First-principles data

| Compound | Symmetry | Theory | Result |
|---|---|---|---|
| Mg-Sc compound Mg₃Sc₂ | #166 | PBEsol | formation enthalpy 0.01 eV atom⁻¹ |
| YRhNiB2C | I-4m2 | PBEsol | resistivity ρ at 300 K 14.3 μΩ cm |